Calculated properties

* Hf$_{11}$MoN$_{16}$ (P2, #3): r2SCANh computed electronic band gap E$_{g}$ with SOC included 0.93 eV, density 12.62 g/cm^3, energy above the lowest-energy combination of other phases 137 meV per atom
* AsBrLa$_{4}$Sc$_{4}$Se$_{10}$ (P1, #1), V$_{Sc}$[0] defect: r²SCAN M$_{tot}$(with vacancy) − M$_{tot}$(pristine) 1 μ_B
* MgN$_{4}$Ta$_{2}$ (P4$_{1}$22, #91): HSEsol computed band gap 1.94 eV
* GeO$_{3}$Zn (C2/m, #12), (100) surface plane: GGA-PBEsol VBM depth below vacuum 7.04 eV
* CuLa$_{5}$Sb$_{3}$ (P6$_{3}$/mcm, #193): GGA-PBEsol G 26 GPa, elastic modulus 68 GPa
* Al$_{17}$H$_{3}$P$_{18}$ (R3m, #160): HSE computed band gap 2.66 eV
* Ba$_{3}$LaLiO$_{8}$Te (Cmcm, #63): G0W0 from r2SCAN computed G0W0 band gap 4.91 eV
* Hg$_{2}$O$_{7}$Ta$_{2}$ (Fd$\bar{3}$m, #227), (211) surface plane: band alignment in G0W0 (on r2SCAN's bands) (remark: a learned potential puts a cut that couldn't be used 0.35 J/m² lower) ionization energy (G0W0) 7.63 eV